Simulation summary

crystal  symmetry  system  method  remark  result
Ag3Mg4Rh2(0001) slab  #164  8.4 Å thick  HSE  -  density of states N(E) averaged over approximately EF ± 0.2 eV 0.267 states/eV per atom
Hf4CoBi2  C2/c  -  r²SCAN  -  a 12.16 Å; cell parameter along the b axis 11.02 Å; length of lattice vector c 5.154 Å
AsClSe  #12  -  LDA  -  calculated energy gap 1.00 eV
SSeTlY  #186  Te-for-S substitution, site fraction 1/8  r²SCAN  -  a 4.109 Å; length of lattice vector c 15.44 Å; average bond length at the dopant site (3 nearest neighbors) 3.070 Å; lattice volume change on a per-atom basis 2.009 %
HfO3Ra  #221  Sr-for-Ra substitution, site fraction 1/8  B3PW91  -  calculated widest gap in the density of states around EF 5.469 eV; calculated gap between the highest occupied and lowest unoccupied levels 5.469 eV
Co3FeSc2  -  slab model of the (10-10) surface, roughly 8 angstroms thick, using the ordered phase's crystallographic axes, outermost scandium atoms replaced by zirconium  r²SCAN  -  density of states N(E) averaged over approximately EF ± 0.2 eV 0.781 states/eV per atom; spin polarisation near the Fermi level -23.80 %; largest local spin magnetic moment μ_spin 2.706 Bohr magnetons
IrMg6Pd2(10-10) slab  #164  7.9 Å thick  optB86b-vdW  doubtful  density of states N(E) averaged over approximately EF ± 0.2 eV 0.421 states/eV per atom
Pb2SSe  Pm  Te substituting for S (site 1 of 3), 1 in 12  SevenNet-l3i5 (machine-learned potential)  -  substitution energy 0.32 eV
CuScSe4Zr  #74  -  HSE  -  calculated widest gap in the density of states around EF 0.540 eV; calculated gap between the highest occupied and lowest unoccupied levels 0.540 eV
AuS2Ta14  #148  N-for-S substitution, site fraction 1/4  r²SCAN  -  density of states N(E) averaged over approximately EF ± 0.4 eV 0.653 states/eV per atom
Ta3TiV8  #156  neutral missing Ta atom (next to 1 Ta, 3 Ti and 12 V), 36-atom supercell, referenced to the pure elements  HSE  doubtful: it includes the strain energy of another functional's geometry  E_form 5.52 eV
Ru3Pt2Ag  Cm  (010) surface, 8.1 Å film  r²SCAN  -  work function φ 4.62 eV